{"compound": "Pd2GeSb", "space_group": "No. 26", "method": "GGA-PBEsol", "volume [Å³ per atom]": 18.0}
{"compound": "NaAgAl2S2Te2", "space_group": "No. 5", "method": "r²SCAN", "volume [Å³ per atom]": 26.3}
{"compound": "ScCuTe2", "space_group": "No. 113", "method": "GGA-PBEsol", "volume [Å³ per atom]": 23.8}
{"compound": "Sc5SbAs4", "space_group": "Immm", "method": "PET-OMAD-S (machine-learned potential)", "volume [Å³ per atom]": 20.7}
{"compound": "Pt3SSe2Te3", "space_group": "P3m1", "system": "+1% uniaxial strain along [1-100]", "method": "rVV10", "volume [Å³ per atom]": 23.7}
{"compound": "SrAgPt2Sn", "space_group": "No. 119", "method": "SCAN", "volume [Å³ per atom]": 21.6}
{"compound": "VCr7", "space_group": "No. 139", "method": "HSE", "volume [Å³ per atom]": 11.3}
{"compound": "PdAg3", "space_group": "I4/mmm", "method": "MACE-MPA-0 (machine-learned potential)", "volume [Å³ per atom]": 17.2}
{"compound": "AgCuF6", "space_group": "No. 149", "method": "DFT-LDA", "volume [Å³ per atom]": 11.5}
{"compound": "YAu2Al", "space_group": "No. 225", "method": "mBEEF", "volume [Å³ per atom]": 19.3}
{"compound": "cesium bifluoride", "space_group": "No. 166", "method": "r²SCAN", "volume [Å³ per atom]": 23.4}
{"compound": "BeCd2O3", "space_group": "Imm2", "method": "mBEEF", "volume [Å³ per atom]": 12.6}